First-principles data

DFT-HSE06 gives PbMnTeO6 in #149 (remark: not the ground state) a net moment of 0.33 μB per atom.